Simulation summary

Task: estimate the r²SCAN+rVV10 result for amorphous Sb27Se73 (remark: a learned potential made the glass).
Answer: average coordination number 2.41 and energy of formation from the elements -0.0818 eV atom⁻¹

Q: What does a learned potential give for amorphous Ge31Te55.2Se13.8?
A: The average coordination number is 2.705.

Task: estimate the r²SCAN+rVV10 result for a-SbSe9 (remark: a learned potential made the glass).
Answer: average coordination number 2.14 and energy of formation from the elements 0.0393 eV atom⁻¹